First-principles data

C2H4O2SSe in Pc
functional: r²SCAN+D3(BJ)
lowest ω_opt(Γ) (< 0 if imaginary): 36.21 cm⁻¹

PtSiZr in Pnma, ε = +3.6% along [100], all other strain components zero
functional: MACE-MPA-0 (machine-learned potential)
strain energy: 17.31 meV/atom
uniaxial normal stress (compression negative): 8.769 GPa